Nb4W5 (C2/m, #12); r2SCAN; mean distance d_avg of the 8 nearest atoms from the Nb site 2.804 Å